{"compound": "PdNiSi₂", "space_group": "P2₁/m", "method": "MACE-MPA-0 (machine-learned potential)", "formation energy per atom [eV/atom]": -0.52}
{"compound": "InGaNSb(112̄0)", "space_group": "R3m", "system": "t_film = 3.9 Å", "method": "LDA", "ionization potential [eV]": 5.14}
{"compound": "AgSbBr₄", "space_group": "P2/m", "system": "neutral vacant Ag site, 24-atom supercell", "method": "LDA", "net spin magnetic moment per cell [μ_B]": 0.998, "maximum atom-resolved spin moment [μ_B]": 0.190}
{"compound": "Ca₄P₂O(1 0 0)", "space_group": "I4/mmm", "system": "t_film = 4.5 Å", "method": "HSE", "calculated direct gap E_g,dir [eV]": 1.552}
{"compound": "Ga₄Al₃PAs₆", "space_group": "R3m", "system": "Ge-on-Ga substitution (site 1 of 4), 25% Ge substitution", "method": "GGA-PBE", "remark": "doubtful", "net spin magnetic moment per cell [μ_B]": 0.076, "maximum atom-resolved spin moment [μ_B]": 0.047}
{"compound": "Li₄GeO₄", "space_group": "Cmcm", "system": "vanadium-on-Ge substitution, site fraction 1/4", "method": "PBE+U", "net spin magnetic moment per cell [μ_B]": 1, "maximum atom-resolved spin moment [μ_B]": 0.922}
{"compound": "LiSi₂N₃(1 1 0)", "space_group": "Cmc2₁", "system": "t_film = 9.2 Å", "method": "r²SCAN", "surface energy per unit area [J/m2]": 1.88}
{"compound": "Al₂GeSiO₇(0 1 0)", "space_group": "Cm", "system": "t_film = 7.9 Å", "method": "HSE06@PBE", "electron affinity [eV]": 4.04}
{"compound": "Mo₂Se₃Te", "space_group": "Pmn2₁", "system": "neutral native Se interstitial, 24-atom host supercell, chemical potentials taken from the elemental phases", "method": "LDA", "remark": "doubtful: it includes the strain energy of another functional's geometry", "defect formation energy [eV]": 2.58}
{"compound": "C54 TiSi₂(0 0 1)", "system": "t_film = 10.6 Å", "method": "GGA-PBE", "surface energy per unit area [J/m2]": 1.92}
{"compound": "TaCr₄NbC₆", "space_group": "Pmmm", "method": "PET-OMat-S (machine-learned potential)", "formation energy per atom [eV/atom]": -0.03}
{"compound": "Si₄Ge₃C", "space_group": "P4̄3m", "system": "neutral Ge antisite on the C site, 64-atom host supercell, chemical potentials taken from the elemental phases", "method": "r²SCAN", "defect formation energy [eV]": -1.56}